Computed values

When Ag2 As1 Cs3 K1 Sb1 in No. 6 is calculated with r2SCAN+SOC, the volume is 38.0 Å^3/atom.